When PbSnZr2Sr4O12 (P4/m) is calculated with vdW-DF-cx (remark: doubtful: it includes the strain energy of another functional's geometry), the enthalpy of mixing ΔH_mix from the P4/mbm end members Sr2ZrSnO6 and Sr2ZrPbO6 is 2.116 meV per atom.